Computed values

polar orthorhombic (space group No. 29) ZrO₂ co-substituted with Ga (6.25% of cation sites) and Sc (6.25% of cation sites) plus compensating O-site vacancies (3.12% of O sites), unstressed, a single quasi-random Zr₂₈Ga₂Sc₂O₆₂ supercell, uniform P reversal in which polar and spacer layers trade places
functional: DFT-r2SCAN
remark: not checked against measurements; the polar phase is strongly distorted
activation barrier for ferroelectric switching: 45.4 meV per formula unit
end-point energy difference of the switching path (final minus initial) at fixed dopant arrangement: 44.3 meV per formula unit
½ΔP on switching, c-axis component: 34.9 μC/cm²

non-crystalline In–Ga–Zn oxide with [In]:[Ga]:[Zn] = 2:1:2, O atom (bonded to 2 In, 1 Ga and 1 Zn; 3.17 Å from the defect) at interstitial H (charge -1; as H on metal; nearest metals Zn at 1.6 Å, Zn at 1.7 Å, Ga at 2.8 Å, Zn at 3.3 Å and Ga at 3.3 Å)
functional: LAK on r2SCAN geometries
remark: such values missed their lab check; a learned potential made the glass; usually not the lowest form at this charge
electric quadrupole coupling constant C_Q of the O-17 nucleus: -1.76 MHz

the gas-phase dissociative ionization e⁻ + Ru(OAc)2 → Ru(OAc) + OAc⁺ (rearranged) + 2 e⁻
functional: B2GP-PLYP-D3(BJ)//ωB97X-D3(BJ)
remark: not checked against measurements
thermochemical threshold Eth(0 K): 12.11 eV

bare Ru(0001), surface Ru atom (bonded to 9 Ru, and to Cl of the adsorbate; level with the adsorbate-free surface's top heavy atom; one of 6 alike) beside reacted WCl5 (split into Cl3W (on Ru) and 2 × Cl (on Ru)), coverage 0.99 per nm²
functional: RPBE ΔSCF on r2SCAN+rVV10 geometries
remark: its lab check passed, but had no case like this; other products may be lower
Ru 3d5/2 binding energy (referenced to the Fermi level, calibrated to one measured line): 279.69 eV
Ru 3d5/2 binding energy shift relative to the substrate peak: -0.30 eV

CsCl-structure RuSi(110) / 7-plane Ta-terminated rock-salt TaN(111) / CsCl-structure RuSi(110), layers given from bottom to top, coincidence supercell of 8:11:8 surface cells, strain ≤ 3.6%, close-packed directions rotated by 8° then 8° from one crystal to the next
functional: r2SCAN + Landauer transport
remark: this method missed its lab check on sharp joins of pure metals; an idealized interface
Sharvin-corrected specific resistance: 6.53 fΩ m²
mean reflection coefficient for electrons: 71.7 %
Landauer conductance divided by cross-sectional area: 0.1097 ×10¹⁵ S/m²

cubic cobalt disilicide (CoSi₂) (Fm-3m), V_Co-V_Si divacancy
functional: RPBE
remark: not checked against measurements
binding energy Eb for Si vacancy and Co vacancy (> 0 is attractive): 0.13 eV

a-InGaZnO₄ at a low density of 5.53 g/cm³, O atom (bonded to 1 In, 2 Ga and 1 Zn; 3.68 Å from the defect) at interstitial H (charge -1; as a hydroxyl; nearest metals Ga at 2.4 Å, Ga at 2.5 Å, Zn at 2.5 Å, Zn at 2.7 Å and In at 2.9 Å)
functional: DFT-r2SCAN
remark: not checked against measurements; a learned potential made the glass; metals trap two of the electrons, and in HSE06 such forms are almost never as stable as charge +1; includes a lasting rearrangement of the glass; without the cell's charged background, about 0.2 eV higher per unit of positive charge; with the core hole its sign may differ
initial-state oxygen 1s core-electron binding energy minus its mean value in the film without defects: 0.57 eV
initial-state ΔBE(O 1s) vs. the same atom without the defect: -0.08 eV

amorphous In-Ga-Zn oxide (In:Ga:Zn = 1:2:1), Zn atom (bonded to 4 O; to 5 O without the defect; 3.82 Å from the defect) at interstitial H (charge +1; as a hydroxyl; nearest metals Ga at 2.4 Å, Ga at 2.4 Å, Zn at 2.4 Å, Ga at 2.7 Å and Zn at 2.8 Å)
functional: DFT-r2SCAN
remark: not checked against measurements; a learned potential made the glass; without the cell's charged background, about 0.2 eV higher per unit of positive charge; with the core hole its sign may differ
initial-state zinc 1s core-electron binding energy minus its mean value in the film without defects: -0.01 eV
initial-state ΔBE(Zn 1s) vs. the same atom without the defect: 0.24 eV

P21/c HfO₂ with 6.25% of the cations replaced by Al and 6.25% by Ta, εxx = εyy = +2% referred to the polar phase's (001) plane, this phase's own lowest-energy orientation, one SQS realization, Hf₂₈Al₂Ta₂O₆₄
functional: r2SCAN+rVV10
average effective coordination number of Al: 5.4
average length of bonds to Al: 1.944 Å
average effective coordination number of Hf: 6.6
average length of bonds to Hf: 2.118 Å
average effective coordination number of Ta: 6.6
average length of bonds to Ta: 2.037 Å

amorphous Si₂N₂O surface terminated with 1.7 NH₂, 3.4 OH and 3.4 NH groups per nm², reaction PH3 → PH2* + H* (with the H going to the surface's N or O, opening one of the surface's Si-N bonds), lateral cell area 1.18 nm², under 10 Pa of gas
functional: transition-state theory on rev-vdW-DF2//r2SCAN+rVV10
remark: this method missed its lab check on sticking probabilities; its edge-sharing tetrahedra may be unusually reactive; one patch of a glass that a learned potential made; the product can fall back, so it assumes a further step that takes 1 s; the slab has a lower form
log10 of the net rate per site in s⁻¹ at 150 °C, for this reaction in the absence of competing ones: -17.9
log10 of the net rate per site in s⁻¹ at 250 °C, for this reaction in the absence of competing ones: -14.9
log10 of the net rate per site in s⁻¹ at 350 °C, for this reaction in the absence of competing ones: -14.3
log10 of the net rate per site in s⁻¹ at 450 °C, for this reaction in the absence of competing ones: -13.9

pristine Mo(110), ordered monolayer of the phosphonic acid C10H6F17O3P (R-PO(OH)2 → RPO3* + H2, R = 1H,1H,2H,2H-perfluorodecyl), surface density 2.38 molecules per nm², 1 in each cell
functional: rev-vdW-DF2
remark: this kind of calculation missed its lab check; such changes were mostly too negative
ΔWF upon coating: -0.50 eV

beta-Si3N4 (P63/m), Y on Si's site, charge -2, spin 1/2, about Cs symmetry, nucleus: Y with 5 N at 2.11 to 2.75 Å, part of the defect and with the most spin
functional: DFT-HSE06
remark: hardly checked against measurements for such a metal; this charge is never the stable one; the orbital term is left out, and may be large; the isotropic part lacks core polarization
smallest-magnitude principal value of the ⁸⁹Y hyperfine tensor: -11.3 MHz
⁸⁹Y principal hyperfine coupling constant (intermediate in magnitude): -13.6 MHz
yttrium-89 principal hyperfine coupling of greatest magnitude: -31.5 MHz

single gas-phase pair of neutral B and K atoms, pair energy minus the sum of the isolated-atom energies, lowest state found
functional: scalar-relativistic PBE0
remark: not checked against measurements
interaction potential at an internuclear distance of 1.3 Å: 8.476 eV
interaction potential at an internuclear distance of 1.4 Å: 5.996 eV
interaction potential at an internuclear distance of 1.5 Å: 4.268 eV
interaction potential at an internuclear distance of 1.6 Å: 2.981 eV
interaction potential at an internuclear distance of 1.8 Å: 1.195 eV
interaction potential at an internuclear distance of 2 Å: 0.110 eV

cubic Ag2 Al1 Li1 (Fm-3m)
functional: TASK
remark: not checked against measurements
Fermi surface area (both spin channels included): 34.8 Å⁻²
mean Fermi velocity vF: 14.1 ×10⁵ m/s
density of states at the Fermi level: 0.241 states/(eV atom)

hydroxylated monoclinic HfO₂(-111) with terminal and bridging OH densities of 2.3 and 2.3 nm⁻² respectively, band of the bend of CH bonded to two C (mixed with the C-C stretch of CH bonded to two C; the highest in wavenumber of 9 such; one mode per cell) at the reacting site after the step OH* + aniline → NHPh* + H2O, simulation cell of 1.3 nm²
functional: DFT-PBEsol
remark: not checked against measurements; the product may have lower forms
surface-normal component of the infrared intensity per cell: 30 km/mol

WF6 adsorbed on GaN(0001), with NH2 on three in four of the top Ga atoms and NH3 on the rest, coverage 0.95 per nm², intact
functional: RPBE-D3//r2SCAN+rVV10
remark: not checked against measurements; the gap nearly closes, so it's sensitive to the cell and method; the slab has an unscreened polarization field
electronic adsorption energy ΔE_ads, exothermic negative: -0.30 eV